Calculated properties

PET-OMat-S (machine-learned potential) gives a tin atom occupying an antimony lattice site in La5Ni2Sb (Fmmm, orthorhombic) (1 out of 4) a substitutional energy of 0.63 eV.